First-principles data

Within LAK on r2SCAN geometries, an In atom (bonded to 5 O; 2.72 Å from the defect) at interstitial H (charge +1; as a hydroxyl; nearest metals In at 2.6 Å, In at 2.7 Å, Ga at 3.0 Å, Ga at 3.1 Å and Zn at 3.1 Å) in amorphous InGaZnO4 of low density (5.24 g/cm³) (remark: such values missed their lab check, which had only other elements; a learned potential made the glass) is found to have a ¹¹⁵In NMR quadrupolar coupling parameter C_Q of -289 MHz.